First-principles data

The reaction SiH2Cl2(g) → SiHCl2* + H* (dissociative adsorption) at two neighbouring top atoms (bare Si and bare Si) on otherwise H-passivated Si(111) surface (1.15 nm² slab cell) was studied in r2SCAN+rVV10 (remark: this method missed its lab check on barriers), where its transition-state energy relative to the adsorbed state equals 0.13 eV, its transition state energy with respect to the isolated reactants equals -0.18 eV, its reverse barrier equals 2.37 eV and its energetic span δE, max(Ej − Ei) with state j after state i equals 0.13 eV.
The reaction N-H* + N-AlMe2* → (N)2AlMe* + CH4 (later ligand exchange; following N-H* + AlMe3 → N-AlMe2* + CH4; the grafted Al is bonded to one N and one NH2 of the surface) on AlN(10-10) with Al-NH2 and N-H surface groups, one on each top Al and N atom (0.93 nm² slab cell) was studied in r2SCAN+rVV10 (remark: this method missed its lab check on barriers; a higher saddle may lie on the way; a lower path may exist), where its Ea equals 1.55 eV and its reverse reaction barrier relative to the adsorbed product state equals 0.97 eV.
The reaction Mo(NtBu)2(NMe2)2 → C12H29MoN4* + H* (by C-H scission; Mo(NtBu)2(NMe2)2 = bis(tert-butylimido)bis(dimethylamido)molybdenum) on bare Pt(111) surface (lateral cell area: 1.07 nm²) was studied in RPBE//r2SCAN+rVV10 (remark: r2SCAN+rVV10 missed its lab check on barriers; its electronic state is in doubt), where its ΔE‡ (from the adsorbed state) equals 0.86 eV and its TS energy relative to separated reactants equals 1.80 eV.
Within ωB97M-V//r2SCAN+rVV10, the reaction PH3 → PH2* + H* (with the H going to the surface's O, opening one of the surface's Si-O bonds) on dried a-SiO2 with strained, exposed Si sites and 1.4 free OH/nm² (lateral cell area: 1.45 nm²) (remark: r2SCAN+rVV10 missed its lab check on barriers; one patch of a glass that a learned potential made; the slab has a lower form) is found to have a ΔE‡ (from the adsorbed state) of 1.13 eV and a TS energy relative to separated reactants of 0.57 eV.